Formula & Symmetry & System & Theory & Vacuum work function [eV] \\
\hline
BaMnSi & P4/nmm & (001) surface & r2SCAN & 1.88 \\
NbVC2 & R-3m & (10-14) surface & r2SCAN & 3.90 \\
La3Ga & Pm-3m & (110) surface & r2SCAN & 2.53 \\
cubic Laves phase Os2La & - & (111)-oriented surface & r2SCAN & 2.35 \\
B2 ZnTi & - & (211)-oriented surface & r2SCAN & 4.01 \\
Al2NbTi3 & I4/mmm & (112)-oriented surface & r2SCAN & 3.87 \\
anti-NiAs-type RhB & - & (10-12)-oriented surface & r2SCAN & 4.99 \\
OsNiTi2 & Fm-3m & (111)-oriented surface & r2SCAN & 3.63 \\